First-principles data

Q: What does r²SCAN give for Ba2ZrPbO6 (P4/mmm)?
A: The calculated density is 7.273 g cm⁻³, the mean nearest-neighbour distance is 2.282 angstrom, the unit cell dimension a is 4.250 angstrom, the c is 8.460 angstrom and the average Zr-site bond length (6 nearest neighbors) is 2.107 angstrom.

Q: What does PBEsol give for InYAl4N6 (Cm)?
A: The calculated density is 4.459 g cm⁻³, the mean nearest-neighbour distance is 1.942 angstrom, the unit cell dimension a is 11.76 angstrom, the b is 3.268 angstrom, the c is 7.863 angstrom and the lattice angle β of the conventional cell is 102.9 °.